Simulation summary

compound & space group & system & functional & remark & result \\
\hline
intermetallic Ti$_{3}$Co$_{2}$Cu & P$\bar{3}$m1 & - & EAM (force field) & - & elastic stiffness constant C$_{44}$ 31.57 GPa; Poisson's ratio (Voigt–Reuss–Hill average) 0.384; polycrystalline longitudinal elastic wave velocity v$_{l}$ 5.143 km/s; aggregate shear-wave velocity V$_{S}$ 2.229 km/s; Debye temperature Θ$_{D}$ from the average sound velocity 308.5 K \\
zirconium nickel germanide ZrNiGe & P6$_{3}$mc & - & PET-OMat-S (machine-learned potential) & without LO-TO splitting & highest optical phonon frequency at Γ 251 cm⁻¹ \\
CsSbTeO$_{6}$ & P312 & - & AK13 & - & m$_{e}$* 0.83 m₀ \\
Sr$_{2}$PCl & R$\bar{3}$m & - & PET-OMat-S (machine-learned potential) & - & volume 30.6 Å³ per atom \\
scandium selenide Sc$_{2}$Se$_{3}$ & Pnma & +4.5% biaxial strain parallel to (001), zero out-of-plane strain & DFT-PBEsol & - & E$_{strain}$ 44.98 meV/atom; average in-plane stress (σ$_{xx}$ + σ$_{yy}$)/2 (tensile > 0) 6.990 GPa \\
potassium gold lithium sulfide K$_{2}$AuLiS$_{2}$ & C2/m & - & WC & - & hole effective mass (harmonic mean over directions) 1.435 m₀ \\
CaYB$_{2}$O$_{6}$ & R$\bar{3}$ & fixed BaYB$_{2}$O$_{6}$ cell & DFT-r2SCAN & - & min. optical phonon freq. at Γ (imag. as negative) 93.62 cm⁻¹ \\
ordered Mg$_{0.5}$Cd$_{0.5}$S & R3m & biaxially strained by -0.75% in the (0001) plane & DFT-r2SCAN & - & strain perpendicular to the (0001) plane 0.633 % \\